DFT-r2SCAN gives triclinic KGdMo2O8 a percent change of axes for 1 percent of volume (a) of 0.27, a percent change of axes for 1 percent of volume (b) of 0.27 and a percent change of axes for 1 percent of volume (c) of 0.44.
r2SCAN+rVV10 gives La3TiSb5 [P63/mcm] a percent change of axes for 1 percent of volume (a) of 0.32 and a percent change of axes for 1 percent of volume (c) of 0.35.
DFT-r2SCAN predicts that Ba3Pt4Al4 [Cmcm] has a percent change of axes for 1 percent of volume (a) of 0.27, a percent change of axes for 1 percent of volume (b) of 0.32 and a percent change of axes for 1 percent of volume (c) of 0.40.
DFT-r2SCAN gives LaSb5O12 [R-3m] a percent change of axes for 1 percent of volume (a) of 0.22 and a percent change of axes for 1 percent of volume (c) of 0.55.
r2SCAN+rVV10 gives Y3N2 [R-3m] (remark: In frozen waves, with the same functional and other k-points, the mode nearest to the one at 250 cm⁻¹ lies at 194, so that frequency is doubtful; In frozen waves, with the same functional and other k-points, the mode nearest to the one at 344 cm⁻¹ lies at 377, so that frequency is doubtful) a percent change of axes for 1 percent of volume (a) of 0.29 and a percent change of axes for 1 percent of volume (c) of 0.42.
DFT-r2SCAN gives δ′-SrSiO3 [P21/c] a percent change of axes for 1 percent of volume (a) of 0.28, a percent change of axes for 1 percent of volume (b) of 0.39 and a percent change of axes for 1 percent of volume (c) of 0.25.
r2SCAN+rVV10 gives Rb2HgSnTe4 [I-42m] a percent change of axes for 1 percent of volume (a) of 0.38 and a percent change of axes for 1 percent of volume (c) of 0.25.
DFT-r2SCAN gives CuCrTeO6 [P42nm] (remark: In frozen waves, with the same functional and other k-points, the mode nearest to the one at 33 cm⁻¹ lies at 56, so that frequency is doubtful) a percent change of axes for 1 percent of volume (a) of 0.41 and a percent change of axes for 1 percent of volume (c) of 0.18.